Simulation summary

1. Au$_{3}$GeBi$_{2}$ in I4/mmm: SevenNet-0 (machine-learned potential) (remark: doubtful: it relaxed to a cell whose proportions differ from the given one's by over 8%) wavenumber of the lowest-lying optical phonon at the Brillouin zone centre (negative if imaginary) -45.18 cm⁻¹
2. FeNi3Al4 in P4/mmm: EAM (force field) wavenumber of the lowest-lying optical phonon at the Brillouin zone centre (negative if imaginary) 93.92 cm⁻¹
3. SnSr$_{2}$O$_{4}$ in Cmce, at 5 GPa: HSE06 wavenumber of the lowest-lying optical phonon at the Brillouin zone centre (negative if imaginary) 31.88 cm⁻¹
4. PbBaGe$_{2}$O$_{6}$ in Fm$\bar{3}$m: LDA wavenumber of the lowest-lying optical phonon at the Brillouin zone centre (negative if imaginary) 41.50 cm⁻¹
5. Bi$_{2}$IrLiO$_{6}$ in R3, -3.6% biaxial strain in the (11-20) plane: PBEsol wavenumber of the lowest-lying optical phonon at the Brillouin zone centre (negative if imaginary) 91.18 cm⁻¹
6. In$_{3}$MgBa in I$\bar{4}$m2, +0.5% biaxial strain in the (001) plane: PBEsol wavenumber of the lowest-lying optical phonon at the Brillouin zone centre (negative if imaginary) 44.76 cm⁻¹
7. zinc-blende ZnSe in F-43m, -1.5% uniaxial strain along [001]: SOGGA wavenumber of the lowest-lying optical phonon at the Brillouin zone centre (negative if imaginary) 213.6 cm⁻¹
8. PtTa in Pmma, +1% uniaxial strain along [001]: r2SCAN wavenumber of the lowest-lying optical phonon at the Brillouin zone centre (negative if imaginary) 55.80 cm⁻¹